DFT results

Compound  Symmetry  Theory  Electronic density of states near the Fermi level (within about 0.2 eV) [states/eV per atom]
Zr-Nb-Zn compound Zr4NbZn5  P4/mmm  HSE06  0.331